Simulation summary

At the DFT-r2SCAN level, an H atom (of a hydroxyl; nearest O at 1.026 and 1.53 Å; its O has Zn at 1.98 Å (which has 4 O), Zn at 2.12 Å (5 O), In at 2.21 Å (6 O)) at interstitial H (charge +1; as a hydroxyl; nearest metals Zn at 2.5 Å, Zn at 2.5 Å, In at 2.7 Å, In at 2.7 Å and In at 2.8 Å) in amorphous ternary oxide containing indium and zinc in a mole ratio of 5 to 1 (remark: such values missed their lab check, which had only other elements; a learned potential made the glass) shows a ²H QCC (C_Q) of 0.139 MHz and a quadrupolar asymmetry parameter η_Q of 0.05.